DFT results

According to hybrid DFT (HSE06), an N vacancy near the interface of SiO2 on Si3N4 (model 2) (6.3 Å into the amorphous Si3N4 from interface 2, at a site bonded to 3 Si) (remark: one site in one model; this method missed its lab check) has an E − E_V of amorphous Si₃N₄ for the vertical 0 → -1 transition of 3.88 eV, a reorganization energy in the final charge state, q = 0 → -1 of 1.27 eV, an E − E_V of amorphous Si₃N₄ for the vertical -1 → 0 transition of 1.32 eV, a reorganization energy in the final charge state, q = -1 → 0 of 1.29 eV and a mass-weighted distortion ΔQ (0/-1) of 2.1 amu^½ Å.